{"compound": "tetragonal Pd4Se", "space_group": "P-42_1c, No. 114", "system": "under biaxial strain of +1% in the (001) plane, other dimensions fixed", "method": "PET-OMAD-S (machine-learned potential)", "ΔE vs. the undeformed cell [meV per atom]": 3.080, "mean in-plane normal stress in the tension-positive convention [GPa]": 3.119}
{"compound": "monoclinic ScIn2AlO6", "space_group": "Cm, No. 8", "method": "MACE-MPA-0 (machine-learned potential)", "remark": "doubtful: it relaxed to a cell whose proportions differ from the given one's by over 8%", "ΔEf [eV/atom]": -2.45}